Calculated properties

With r²SCAN, we obtain for Nb1 P18 Sb18 Sc35 (P3m1) a magnetic moment per atom of 0.00 μ_B/atom. Calculations on interstitial B (Bᵢ) in C4 Hf1 Nb5 (C2/m) with r²SCAN yield a binding energy (BE) of one additional B atom of 1.66 eV, a partial atomic volume of a single added B atom of 5.1 Å^3 and a change in total cell magnetisation on addition of one boron atom of 0.00 μ_B. Calculations on a neutral Se-site vacancy (V_Se) in Cd1 Pb3 Se4 (R3̄m) with r2SCAN+rVV10 yield a change in total supercell magnetisation on introducing a vacancy of 0.00 μ_B. Calculations on W2O4(PO4) (P212121) with r²SCAN yield a modulus of rigidity (G) of 81 GPa and an elastic modulus of 194 GPa. Calculations on Mo2 O8 Sn1 (P2/c) with HSE yield a calculated E_gap of 4.02 eV. Calculations on Li3NdSe3 (R-3) with r²SCAN yield a mass per unit volume of 4.08 g/cm^3 and a signed distance to the hull of all other phases (positive above) of 14 meV/atom. Calculations on Ce2 O2 Tl1 (I4/mmm) with r2SCAN+rVV10 yield an E_f of -2.61 eV atom⁻¹. Calculations on Mg2 Mn1 O6 W1 (P2₁/c) with r²SCAN yield an E_f of -2.50 eV atom⁻¹. With the study of adsorption in BEEF-vdW (on RPBE's structures), we obtain for the (010) face of Sc3 Se1 (Cmcm) a BEEF-vdW ensemble uncertainty in the O adsorption energy of 0.45 eV. Calculations on P7 S32 Sb1 Sn8 Tl8 (P1) with an optimally tuned hybrid (PBE-based) yield a tuned short-range Hartree–Fock exchange fraction of 23.3 % and a ⟨r²⟩ − ⟨r⟩² of the Wannier function used for tuning of 2.33 Å². With r²SCAN, we obtain for CaNi4C (Cmcm) a volume per atom of 15.2 A^3/atom. Calculations on C3 V4 (Cmmm) with r²SCAN yield an incompressibility of 257 GPa. With HSE06+D3, we obtain for Al1 Au3 N20 O56 (P1̄) an E_f of -0.23 eV atom⁻¹. With r²SCAN, we obtain for Ag1 Rb1 S3 Zr1 (P2₁/m) a modulus of rigidity (G) of 19 GPa and an elastic modulus of 49 GPa. With r2SCAN+U+rVV10, we obtain for Co1 Mn1 O4 (Pmc2₁) a modulus of rigidity (G) of 47 GPa and an elastic modulus of 117 GPa. Calculations on Ta5Si3B (P63/mcm) with r²SCAN yield a volume per atom of 14.5 A^3/atom.